Simulation summary

r²SCAN gives W2Si3C5 (space group P3m1) (remark: without LO-TO splitting) a maximum zone-center phonon frequency (no LO-TO splitting) of 810 cm^-1.